Calculated properties

Within HSE06-D3(BJ)//r²SCAN+rVV10, the reaction Al(OH)2* + F* + H2O(g) → Al(OH)3* + HF(g) at a top Al atom (originally bonded to 3 O and 3 F) on fluorinated α-Al2O3(0001), with 15.3 F per nm² (1.37 nm² cell) (remark: not checked against measurements) is found to have a reaction energy of the ligand's uptake of 0.26 eV. The reaction Si-H* + AlMe2(OiPr) → Si-Me* + AlHMe(OiPr) (ligand's swap with surface hydrogen) on Si(100)-(2×1) with a monolayer of hydrogen (one H on every dimerized Si) (periodic cell with a 1.18 nm² cross section) was studied in HSE06-D3(BJ)//r²SCAN+rVV10 with a ωB97M-V cluster correction (remark: not checked against measurements), where its activation barrier (from the adsorbed state) equals 1.17 eV, its transition-state energy (relative to the separated reactants) equals 0.55 eV, its reverse barrier (from the adsorbed products) equals 0.98 eV and its overall barrier (largest rise from any state to a later one, desorption included) equals 1.17 eV. Within ωB97X-D3(BJ), an intermediate of the gas-phase ligand exchange Ru(EtCp)(dmpd) + Al(CH3)3 → Ru(EtCp)(CH3) + Al(dmpd)(CH3)2 (singlet, with both the old and the new bonds; dmpd: 2,4-dimethylpentadienyl) is found to have a Ru-C distance (bond that the reaction breaks) of 2.07 Å, a Ru-C Mayer bond order (bond that the reaction breaks) of 1.89, a Al-C distance (bond that the reaction breaks) of 2.15 Å, a Al-C Mayer bond order (bond that the reaction breaks) of 0.50, a Ru-C distance (bond that the reaction forms) of 2.22 Å and a Ru-C Mayer bond order (bond that the reaction forms) of 0.64. the reaction Al(CH3)* + H* → Al* + CH4* on Al-terminated θ-CuAl2(001) was studied in optB88-vdW//rev-vdW-DF2 (remark: the same calculation in rev-vdW-DF2 missed its lab check; a lower minimum lies just before the saddle), where its activation barrier from the separately adsorbed reactants equals 1.45 eV. Within PBEsol (partly with r²SCAN force constants) + T-matrix and Boltzmann transport, Li on Ge's site in diamond-cubic Ge (space group Fd-3m) (charge -3, Li relaxed off the site, like an interstitial beside a vacancy, no free-carrier scattering, 1e20 defects/cm³) (remark: the same calculation in r2SCAN missed its lab check on dopants that give free carriers; rough, as its electronic state depends on the k-points; the host's gap nearly or wholly closes in this functional; rough, as a distortion around the defect is nearly unstable; the force constants are rough; sensitive to a small gap between the defect's levels) is found to have a mean phonon-defect scattering rate from the mass change alone (0.5 THz) of 0.011 ns⁻¹, a mean phonon-defect scattering rate from the mass change alone (1 THz) of 0.18 ns⁻¹, a mean phonon-defect scattering rate from the mass change alone (1.5 THz) of 1.2 ns⁻¹, a mean phonon-defect scattering rate from the mass change alone (2 THz) of 6.5 ns⁻¹, a mean phonon-defect scattering rate from the mass change alone (3 THz) of 34 ns⁻¹ and a mean phonon-defect scattering rate from the mass change alone (4 THz) of 9.8 ns⁻¹. Within PBEsol ΔSCF on r²SCAN+rVV10 geometries, a C atom (bonded to 3 C, and to Mo of the surface) of intact adsorbed benzaldehyde on adsorbate-free Mo(110) (areal coverage of 0.89 per square nanometer) (remark: its lab check passed, but had no case like this) is found to have a core-level C 1s binding energy (from the Fermi level, calibrated to one measured line) of 284.68 eV. An N atom (bonded to 3 Si at 1.72 to 1.75 Å; 3.2 Å from the defect's centre; 3.3 Å into the amorphous Si3N4 from the interface at the Ga face (0001) of GaN) at an N vacancy (charge +1; 3.7 Å into the amorphous Si3N4 from the interface at the Ga face (0001) of GaN) in a stack of Si3N4/GaN stack with interfaces on the polar GaN faces was studied in PBEsol ΔSCF on HSE06 geometries (remark: atoms' shifts narrowly missed their lab check; one small model of the interface; includes a wider rearrangement of the stack), where its core-level N 1s binding-energy shift (relative to the same atom without the defect) equals -0.05 eV, its initial-state part of the N 1s shift (relative to the same atom without the defect) equals 0.13 eV and its final-state (screening) part of the N 1s shift (relative to the same atom without the defect) equals -0.18 eV. Within hybrid DFT (HSE06), the Al_Hf–H_i pair in monoclinic hafnium(IV) oxide (space group P21/c, monoclinic) (μ_tot(q = -1) = 1 μB, μ_tot(q = -2) = 0 μB, q = -2 in a metastable atomic configuration) (remark: one charge is never the lowest (negative U); a lower electronic state was found; one charge would lose its carrier to a band; depends on the cell's size; the host also self-traps holes; such energies were too low in their lab check) is found to have a vertical emission energy if radiative (hole capture at charge -2) of 4.96 eV. the aqueous-phase reaction between HF and Si(GeH3)(OSiH3)3 forming SiF(OSiH3)3 and GeH4 (1 mol dm⁻³ in pure water, undissociated forms, no explicit solvent) was studied in r²SCAN-D4/SMD//B3LYP-D4 (remark: checked against only a few measurements; the continuum hydrates HF too weakly), where its Gibbs energy of reaction at 25 °C equals -144.2 kJ/mol. the gas-phase reaction Mo(OEt)6 → Mo(OH)(OEt)5 + C2H4 was studied in PBE0-D3(BJ), where its magnitude of the transition state's imaginary frequency equals 1403 cm-1, its C-H distance in the transition state (breaking bond) equals 1.269 Å, its O-C distance in the transition state (breaking bond) equals 2.106 Å and its O-H distance in the transition state (forming bond) equals 1.450 Å. Within optB88-vdW//rev-vdW-DF2, the reaction NbBr5* + SiI3* → NbBr4* + SiBrI3* on the Si-terminated NbSi2(10-12) surface (remark: the same calculation in rev-vdW-DF2 missed its lab check; further bonds break past the saddle) is found to have an activation barrier from the separately adsorbed reactants of 0.93 eV. Within DFT (r2SCAN), GaAs (space group F-43m) doped with 3.4×10²⁰ cm⁻³ Ge occupying 1.56% of the Ga sublattice (periodically repeated neutral dopants, lattice constants fixed at the undoped r2SCAN values, no SOC) (remark: not checked against measurements) is found to have a band velocity relative to the undoped band's (corrected for the array's band folding, at the Fermi surface) of 0.99, a spectral weight kept by the unfolded band (at the Fermi surface) of 97 %, a share of the band on Ge (at the Fermi surface) of 7.0 % and a share of the band on the replaced atom before doping (at the Fermi surface) of 0.9 %. Within r²SCAN+rVV10, the reaction C2H3O2* + H2 → AcOH + H* at a full inhibitor layer of acetic acid (bound by AcOH + OH* → C2H3O2* + H2O; 5.6 per nm²) on Cu2O(100) slab with 5.6 bridge-bonded OH per nm² (native Cu oxide model) (lateral cell area: 1.43 nm²) (remark: this method missed its lab check on layers' densities and losses; the gaseous product is hardly bound there; the reference surface relaxed to a lower form) is found to have a reaction energy (from the separated reactants to the adsorbed products) of 0.47 eV. Within r²SCAN with HSE06 band edges, the Sr_Si defect in 3C-carborundum is found to have a highest stable charge of 2 e and a lowest stable charge of -1 e. Within r²SCAN+rVV10, perovskite-structured SrSnO3 ((001)-oriented film under -2% biaxial strain, space group P21/m) (remark: not checked against measurements) is found to have an effective coordination number of Sn of 6, a largest displacement of Sn from its ideal site of 0.00 Å and a largest displacement of O from its ideal site of 0.44 Å. gaseous Mo(NtBu)2(OH)2 (name: bis(tert-butylimido)dihydroxomolybdenum) was studied in ωB97M-V//ωB97X-D3(BJ), where its N 2p share of the orbital emptied by vertical ionization equals 70 %, its C 2p share of the orbital emptied by vertical ionization equals 11 %, its Mo 4d share of the orbital emptied by vertical ionization equals 6 %, its O 2p share of the orbital emptied by vertical ionization equals 5 % and its root-mean-square radius of the orbital emptied by vertical ionization equals 2.1 Å.